Simulation summary

We ran r2SCAN on Sc4NiCu2Zn (R-3m) and found that its electrons per atom (filled shells, Zn 3d) is 9.9 and its band centre from the Fermi level (filled shells, Zn 3d) is -7.30 eV.
When NiAsS (P21/c) is calculated with HSE06, the sizes of the largest moments within atomic spheres (Ni) is 0.94 μB.
We ran r2SCAN on ordered Hf₀.₇₅Ti₀.₂₅O₂ (#121) and found that its mean Bader charge (Hf) is 2.75 e, its mean Bader charge (Ti) is 2.31 e and its mean Bader charge (O) is -1.32 e.
We ran r2SCAN+U on V₃Mo(PO₄)₆ (#1) and found that its elastic constant (C45) is 5.4 GPa, its elastic constant (C46) is 11.8 GPa and its elastic constant (C56) is 10.4 GPa.
We ran r2SCAN on AgInZrS₄ (#74) and found that its shear modulus is 21.4 GPa, its Young's modulus is 58.5 GPa, its Poisson ratio is 0.36, its density is 4.62 g/cm³, its hydrostatic bulk modulus is 71.7 GPa and its universal anisotropy index is 1.3.
We ran r2SCAN shifted to the HSE06 gap on BaP₈ (#2) and found that its calculated onset above band gap is 0.41 eV, its onset of direct absorption at 10 per μm is 2.26 eV, its direct absorption at 589 nm is 4.9 per μm and its efficiency of an ideal solar cell 0.5 μm thick by direct absorption is 19.0 %.
When Ni₂Pd₆Ag (#187) is calculated with r2SCAN, the mean Bader basin volume (Ni) is 11.2 Å³, the mean Bader basin volume (Pd) is 15.7 Å³ and the mean Bader basin volume (Ag) is 15.2 Å³.
We ran r2SCAN on CrAgAu₆ (#123) and found that its interband ε2 (3 eV) is 8.1 and its interband ε2 (5 eV) is 5.3.